Relaxed structures from a DFT study of SiH2CH3 adsorbed on Si-terminated NiSi2(111) precovered with 9.5 Cl per nm²

They can include metastable forms and reference structures, such as a clean host or a free molecule. Learned potentials proposed many of the starting structures, and made any amorphous part.

A slab (CCl11H5Ni36Si73), relaxed in rev-vdW-DF2 with the first 54 atoms held:
126
Lattice="11.5344 0 0 -5.7672 9.9891 0 0 0 30" pbc="T T F"
Si 0 2.22 6
Si 3.845 2.22 6
Si 7.69 2.22 6
Si -1.922 5.55 6
Si 1.922 5.55 6
Si 5.767 5.55 6
Si -3.845 8.879 6
Si 0 8.879 6
Si 3.845 8.879 6
Ni 1.922 1.11 6.785
Ni 5.767 1.11 6.785
Ni 9.612 1.11 6.785
Ni 0 4.44 6.785
Ni 3.845 4.44 6.785
Ni 7.69 4.44 6.785
Ni -1.922 7.769 6.785
Ni 1.922 7.769 6.785
Ni 5.767 7.769 6.785
Si 0 0 7.57
Si 3.845 0 7.57
Si 7.69 0 7.57
Si -1.922 3.33 7.57
Si 1.922 3.33 7.57
Si 5.767 3.33 7.57
Si -3.845 6.659 7.57
Si 0 6.659 7.57
Si 3.845 6.659 7.57
Si 1.922 1.11 9.139
Si 5.767 1.11 9.139
Si 9.612 1.11 9.139
Si 0 4.44 9.139
Si 3.845 4.44 9.139
Si 7.69 4.44 9.139
Si -1.922 7.769 9.139
Si 1.922 7.769 9.139
Si 5.767 7.769 9.139
Ni 0 0 9.924
Ni 3.845 0 9.924
Ni 7.69 0 9.924
Ni -1.922 3.33 9.924
Ni 1.922 3.33 9.924
Ni 5.767 3.33 9.924
Ni -3.845 6.659 9.924
Ni 0 6.659 9.924
Ni 3.845 6.659 9.924
Si 0 2.22 10.709
Si 3.845 2.22 10.709
Si 7.69 2.22 10.709
Si -1.922 5.55 10.709
Si 1.922 5.55 10.709
Si 5.767 5.55 10.709
Si -3.845 8.879 10.709
Si 0 8.879 10.709
Si 3.845 8.879 10.709
Si 0.022 0.003 12.283
Si 3.872 0.001 12.302
Si -1.907 3.307 12.287
Si 1.942 3.349 12.27
Si 5.785 3.282 12.268
Si -3.829 6.631 12.298
Si 3.901 6.643 12.266
Si 0.038 6.65 12.305
Si 1.961 9.969 12.287
Ni 0.021 2.23 13.029
Ni 3.833 2.227 13.038
Ni 5.799 5.473 13.026
Ni 1.993 5.572 13.028
Ni 3.895 8.864 13.041
Ni 7.712 2.177 13.053
Ni -1.896 5.508 13.061
Ni -3.845 8.877 13.061
Ni 0.05 8.889 13.079
Si -1.896 7.756 13.722
Si 9.65 1.096 13.835
Si 1.927 1.112 13.879
Si 5.753 1.146 13.898
Si 0.09 4.45 13.861
Si 7.723 4.386 13.892
Si 5.779 7.683 13.858
Si 1.975 7.777 13.891
Si 3.871 4.429 13.977
Si 0.084 2.256 15.425
Si 3.751 2.262 15.435
Si 5.844 5.364 15.412
Si 2.085 5.647 15.418
Si 3.893 8.815 15.445
Si 7.716 2.186 15.469
Si -1.805 5.526 15.486
Si -3.869 8.815 15.484
Si 0.039 8.971 15.519
Ni -1.882 7.774 15.933
Ni 9.696 1.084 16.076
Ni 0.189 4.498 16.12
Ni 5.781 7.575 16.112
Ni 1.894 1 16.154
Ni 5.697 1.208 16.176
Ni 7.886 4.401 16.171
Ni 1.899 7.882 16.172
Ni 3.881 4.442 16.382
Si -1.652 3.297 16.935
Si -3.734 6.679 16.877
Si -0.032 6.692 16.872
Si 5.718 9.781 16.907
Si -1.896 9.911 16.885
Si 7.689 0.182 17.027
Si 5.191 2.967 17.608
Si 1.921 4.052 17.601
Si 4.519 6.327 17.614
Cl 1.735 1.985 18.21
Cl 7.052 3.895 18.228
Cl 2.771 7.509 18.234
Cl -3.482 6.778 18.925
Cl -0.302 6.844 18.913
Cl -2.031 9.634 18.928
Cl -1.49 3.202 19.021
Cl 5.754 9.545 18.975
Si 7.533 0.301 19.453
Cl 4.589 2.666 19.583
Cl 1.88 4.679 19.591
Cl 5.039 6.056 19.623
H 7.146 1.714 19.665
H 0.594 9.4 19.674
H 3.49 8.869 20.649
H 9.681 0.619 20.695
C 3.089 9.886 20.718
H 8.337 0.001 21.686

A slab (CCl11H5Ni36Si73), relaxed in rev-vdW-DF2 with the first 54 atoms held:
126
Lattice="11.5344 0 0 -5.7672 9.9891 0 0 0 30" pbc="T T F"
Si 0 2.22 6
Si 3.845 2.22 6
Si 7.69 2.22 6
Si -1.922 5.55 6
Si 1.922 5.55 6
Si 5.767 5.55 6
Si -3.845 8.879 6
Si 0 8.879 6
Si 3.845 8.879 6
Ni 1.922 1.11 6.785
Ni 5.767 1.11 6.785
Ni 9.612 1.11 6.785
Ni 0 4.44 6.785
Ni 3.845 4.44 6.785
Ni 7.69 4.44 6.785
Ni -1.922 7.769 6.785
Ni 1.922 7.769 6.785
Ni 5.767 7.769 6.785
Si 0 0 7.57
Si 3.845 0 7.57
Si 7.69 0 7.57
Si -1.922 3.33 7.57
Si 1.922 3.33 7.57
Si 5.767 3.33 7.57
Si -3.845 6.659 7.57
Si 0 6.659 7.57
Si 3.845 6.659 7.57
Si 1.922 1.11 9.139
Si 5.767 1.11 9.139
Si 9.612 1.11 9.139
Si 0 4.44 9.139
Si 3.845 4.44 9.139
Si 7.69 4.44 9.139
Si -1.922 7.769 9.139
Si 1.922 7.769 9.139
Si 5.767 7.769 9.139
Ni 0 0 9.924
Ni 3.845 0 9.924
Ni 7.69 0 9.924
Ni -1.922 3.33 9.924
Ni 1.922 3.33 9.924
Ni 5.767 3.33 9.924
Ni -3.845 6.659 9.924
Ni 0 6.659 9.924
Ni 3.845 6.659 9.924
Si 0 2.22 10.709
Si 3.845 2.22 10.709
Si 7.69 2.22 10.709
Si -1.922 5.55 10.709
Si 1.922 5.55 10.709
Si 5.767 5.55 10.709
Si -3.845 8.879 10.709
Si 0 8.879 10.709
Si 3.845 8.879 10.709
Si 3.882 -0.001 12.276
Si -1.888 3.316 12.283
Si 1.95 3.334 12.273
Si 5.787 3.325 12.282
Si 0.006 6.625 12.273
Si 3.856 6.635 12.283
Si -3.823 6.657 12.292
Si -5.732 9.984 12.303
Si 1.941 9.966 12.304
Ni 3.865 2.235 13.044
Ni -1.916 5.513 13.034
Ni 1.927 5.541 13.028
Ni 5.774 5.53 13.033
Ni -3.787 8.905 13.037
Ni 0.054 2.238 13.068
Ni 7.71 2.218 13.068
Ni 0.015 8.835 13.053
Ni 3.867 8.845 13.069
Si 9.665 1.109 13.737
Si 5.764 1.083 13.762
Si 5.826 7.743 13.833
Si 1.966 1.123 13.926
Si 7.692 4.438 13.895
Si 3.841 4.453 13.914
Si -1.887 7.71 13.914
Si 1.943 7.731 13.897
Si 0.016 4.451 13.964
Si -1.959 5.46 15.419
Si 5.806 5.494 15.442
Si 1.907 5.554 15.411
Si -3.725 8.832 15.397
Si 7.72 2.147 15.493
Si 0.137 2.238 15.518
Si 3.837 2.222 15.464
Si 0.041 8.74 15.471
Si 3.969 8.817 15.493
Ni 9.714 1.081 15.946
Ni 5.771 1.021 15.974
Ni 5.942 7.715 16.091
Ni 2.017 0.966 16.236
Ni 7.675 4.285 16.178
Ni 3.799 4.468 16.192
Ni -1.904 7.611 16.244
Ni 2.081 7.77 16.177
Ni 0.046 4.471 16.294
Si 7.776 0.048 16.821
Si -1.823 3.211 16.911
Si 5.662 3.195 16.913
Si 5.778 9.897 16.882
Si 4.08 6.633 16.985
Si -1.75 9.816 16.951
Si -3.832 7.279 17.547
Si -0.575 6.288 17.61
Si 1.944 4.147 17.726
Cl 1.219 7.345 18.239
Cl 2.063 2.007 18.266
Cl 7.542 5.26 18.259
Cl 11.076 0.049 18.892
Cl 7.781 0.288 18.877
Cl 5.587 2.975 18.982
Cl 9.646 2.961 18.968
Cl -1.319 9.848 18.982
Cl 4.301 6.759 19.059
Cl -3.883 8.077 19.464
Cl -1.147 6.056 19.615
Si 2.052 4.519 20.142
H 3.459 4.116 20.429
H 1.845 5.935 20.541
H 0.99 2.346 20.862
H -0.151 3.708 21.017
C 0.897 3.408 21.127
H 1.182 3.523 22.186

A slab (CCl11H5Ni36Si73), relaxed in rev-vdW-DF2 with the first 54 atoms held:
126
Lattice="11.5344 0 0 -5.7672 9.9891 0 0 0 30" pbc="T T F"
Si 0 2.22 6
Si 3.845 2.22 6
Si 7.69 2.22 6
Si -1.922 5.55 6
Si 1.922 5.55 6
Si 5.767 5.55 6
Si -3.845 8.879 6
Si 0 8.879 6
Si 3.845 8.879 6
Ni 1.922 1.11 6.785
Ni 5.767 1.11 6.785
Ni 9.612 1.11 6.785
Ni 0 4.44 6.785
Ni 3.845 4.44 6.785
Ni 7.69 4.44 6.785
Ni -1.922 7.769 6.785
Ni 1.922 7.769 6.785
Ni 5.767 7.769 6.785
Si 0 0 7.57
Si 3.845 0 7.57
Si 7.69 0 7.57
Si -1.922 3.33 7.57
Si 1.922 3.33 7.57
Si 5.767 3.33 7.57
Si -3.845 6.659 7.57
Si 0 6.659 7.57
Si 3.845 6.659 7.57
Si 1.922 1.11 9.139
Si 5.767 1.11 9.139
Si 9.612 1.11 9.139
Si 0 4.44 9.139
Si 3.845 4.44 9.139
Si 7.69 4.44 9.139
Si -1.922 7.769 9.139
Si 1.922 7.769 9.139
Si 5.767 7.769 9.139
Ni 0 0 9.924
Ni 3.845 0 9.924
Ni 7.69 0 9.924
Ni -1.922 3.33 9.924
Ni 1.922 3.33 9.924
Ni 5.767 3.33 9.924
Ni -3.845 6.659 9.924
Ni 0 6.659 9.924
Ni 3.845 6.659 9.924
Si 0 2.22 10.709
Si 3.845 2.22 10.709
Si 7.69 2.22 10.709
Si -1.922 5.55 10.709
Si 1.922 5.55 10.709
Si 5.767 5.55 10.709
Si -3.845 8.879 10.709
Si 0 8.879 10.709
Si 3.845 8.879 10.709
Si 0.025 0 12.285
Si -1.904 3.306 12.287
Si 1.941 3.345 12.27
Si 5.778 3.287 12.269
Si 0.037 6.638 12.307
Si 3.901 6.637 12.268
Si 7.706 6.625 12.303
Si -1.899 9.987 12.303
Si 1.96 9.969 12.286
Ni 0.028 2.226 13.032
Ni 3.828 2.224 13.042
Ni 7.708 2.185 13.034
Ni 5.797 5.475 13.042
Ni 1.996 5.562 13.033
Ni 3.894 8.86 13.032
Ni -1.894 5.501 13.073
Ni -3.844 8.873 13.057
Ni 0.051 8.88 13.064
Si -1.898 7.754 13.728
Si 9.645 1.095 13.817
Si 1.927 1.104 13.899
Si 5.752 1.14 13.877
Si 0.093 4.442 13.876
Si 7.721 4.387 13.909
Si 5.779 7.688 13.861
Si 1.976 7.767 13.886
Si 3.873 4.419 13.996
Si 0.077 2.234 15.438
Si 7.689 2.201 15.444
Si 3.752 2.254 15.445
Si 5.834 5.348 15.446
Si 2.085 5.625 15.429
Si 3.9 8.806 15.431
Si -1.816 5.486 15.514
Si -3.87 8.792 15.487
Si 0.01 8.927 15.491
Ni -1.893 7.735 15.941
Ni 9.672 1.081 16.044
Ni 5.671 1.177 16.14
Ni 0.188 4.473 16.139
Ni 5.782 7.58 16.117
Ni 1.888 0.965 16.178
Ni 7.86 4.379 16.208
Ni 1.897 7.87 16.165
Ni 3.879 4.397 16.411
Si 7.653 0.166 16.898
Si -3.745 6.652 16.893
Si -0.033 6.678 16.891
Si 5.677 9.777 16.942
Si -1.886 9.88 16.88
Si -1.672 3.273 16.962
Si 1.928 4.017 17.606
Si 4.509 6.321 17.588
Si 5.081 2.824 17.783
Cl 1.77 1.938 18.227
Cl 2.784 7.474 18.215
Cl 6.988 3.774 18.279
Cl -3.433 6.768 18.932
Cl -0.232 6.863 18.941
Cl 7.697 0.376 18.966
Cl -1.475 3.244 19.041
Cl -1.883 9.647 18.95
Cl 5.55 9.635 19.019
Cl 1.939 4.642 19.602
Cl 5.108 6.154 19.575
Si 4.628 2.535 20.206
H 3.265 2.004 20.453
H 4.69 3.93 20.71
H 5.874 0.491 21.025
H 6.891 1.961 21.137
C 5.87 1.567 21.231
H 5.546 1.72 22.275

A slab (Cl11Ni36Si72), relaxed in rev-vdW-DF2 with the first 54 atoms held:
119
Lattice="11.5344 0 0 -5.7672 9.9891 0 0 0 30" pbc="T T F"
Si 0 2.22 6
Si 3.845 2.22 6
Si 7.69 2.22 6
Si -1.922 5.55 6
Si 1.922 5.55 6
Si 5.767 5.55 6
Si -3.845 8.879 6
Si 0 8.879 6
Si 3.845 8.879 6
Ni 1.922 1.11 6.785
Ni 5.767 1.11 6.785
Ni 9.612 1.11 6.785
Ni 0 4.44 6.785
Ni 3.845 4.44 6.785
Ni 7.69 4.44 6.785
Ni -1.922 7.769 6.785
Ni 1.922 7.769 6.785
Ni 5.767 7.769 6.785
Si 0 0 7.57
Si 3.845 0 7.57
Si 7.69 0 7.57
Si -1.922 3.33 7.57
Si 1.922 3.33 7.57
Si 5.767 3.33 7.57
Si -3.845 6.659 7.57
Si 0 6.659 7.57
Si 3.845 6.659 7.57
Si 1.922 1.11 9.139
Si 5.767 1.11 9.139
Si 9.612 1.11 9.139
Si 0 4.44 9.139
Si 3.845 4.44 9.139
Si 7.69 4.44 9.139
Si -1.922 7.769 9.139
Si 1.922 7.769 9.139
Si 5.767 7.769 9.139
Ni 0 0 9.924
Ni 3.845 0 9.924
Ni 7.69 0 9.924
Ni -1.922 3.33 9.924
Ni 1.922 3.33 9.924
Ni 5.767 3.33 9.924
Ni -3.845 6.659 9.924
Ni 0 6.659 9.924
Ni 3.845 6.659 9.924
Si 0 2.22 10.709
Si 3.845 2.22 10.709
Si 7.69 2.22 10.709
Si -1.922 5.55 10.709
Si 1.922 5.55 10.709
Si 5.767 5.55 10.709
Si -3.845 8.879 10.709
Si 0 8.879 10.709
Si 3.845 8.879 10.709
Si -1.907 3.306 12.281
Si 1.932 3.338 12.273
Si 5.772 3.292 12.264
Si -3.824 6.628 12.301
Si 0.04 6.644 12.304
Si 3.901 6.643 12.268
Si -5.745 9.985 12.278
Si -1.902 9.986 12.299
Si 1.958 9.975 12.275
Ni 0.011 2.215 13.045
Ni 3.825 2.222 13.049
Ni 7.702 2.19 13.031
Ni 5.804 5.483 13.042
Ni 1.995 5.562 13.031
Ni 3.891 8.868 13.039
Ni -1.89 5.505 13.07
Ni -3.844 8.868 13.067
Ni 0.05 8.887 13.067
Si -1.893 7.754 13.725
Si 1.918 1.101 13.9
Si 5.751 1.146 13.891
Si 9.632 1.095 13.863
Si 0.091 4.437 13.872
Si 7.724 4.389 13.905
Si 5.772 7.692 13.876
Si 1.974 7.769 13.884
Si 3.878 4.427 13.99
Si 0.072 2.228 15.445
Si 7.686 2.212 15.409
Si 3.737 2.252 15.45
Si 5.849 5.371 15.445
Si 2.086 5.628 15.429
Si 3.878 8.819 15.424
Si -1.795 5.5 15.502
Si -3.872 8.797 15.497
Si 0.023 8.938 15.48
Ni -1.886 7.746 15.936
Ni 9.653 1.085 16.121
Ni 0.199 4.471 16.13
Ni 5.768 7.592 16.135
Ni 1.879 0.969 16.185
Ni 5.69 1.188 16.183
Ni 7.891 4.396 16.192
Ni 1.894 7.857 16.162
Ni 3.89 4.439 16.401
Si 7.66 0.185 16.916
Si -3.743 6.664 16.89
Si -0.019 6.674 16.881
Si -1.89 9.885 16.886
Si -1.644 3.29 16.971
Si 5.679 9.777 16.954
Si 5.218 2.957 17.622
Si 1.935 4.032 17.617
Si 4.48 6.356 17.63
Cl 1.778 1.96 18.239
Cl 7.113 3.797 18.255
Cl 2.782 7.608 18.27
Cl -3.489 6.787 18.934
Cl -0.268 6.849 18.922
Cl -1.929 9.613 18.932
Cl -1.431 3.244 19.046
Cl 5.553 9.659 19.032
Cl 4.684 2.594 19.604
Cl 1.92 4.678 19.595
Cl 5.051 6.027 19.604
